First-principles data

| Formula | Symmetry | Functional | Remark | Highest-frequency Γ mode without LO–TO splitting [cm-1] |
|---|---|---|---|---|
| Zr3PbO | Cmcm | SevenNet-0 (machine-learned potential) | without LO-TO splitting | 487 |
| CrNb2CN2 | I4/mmm | GGA-PBEsol | without LO-TO splitting | 818 |